crystal; symmetry; system; method; result
trigonal CoCuSbP; P3m1; (11-20) in-plane biaxial strain of +2%; DFT (LDA); "density of states within about 0.2 eV of the Fermi level 0.521 states/eV per atom; mean Fermi velocity 5.147 10⁵ m/s; energy relative to the unstrained cell 5.979 meV/atom; mean in-plane stress, positive in tension 3.162 GPa"
γ-ZrH; P42/mmc; -; DFT (LDA); "density of states within about 0.2 eV of the Fermi level 0.546 states/eV per atom; mean Fermi velocity 3.516 10⁵ m/s"
TaVWN3; Amm2; at 6 GPa; DFT-PBEsol; density of states within about 0.2 eV of the Fermi level 0.389 states/eV per atom
orthorhombic yttrium rhenium aluminum antimonide (Y2Re2AlSb); Amm2; keeping the Y2Mn2AlSb lattice; DFT (r2SCAN); density of states within about 0.2 eV of the Fermi level 0.586 states/eV per atom